isolated Al atom adsorbed at the B-type ledge of Rh(111) (triangular microfacet geometry)
functional: PBEsol
closest Rh contact distance at the base of the step: 2.42 Å
AIM atomic charge at the step's foot: 1.37 e
magnitude of the Hirshfeld-partitioned spin moment at the step foot: 0.00 μB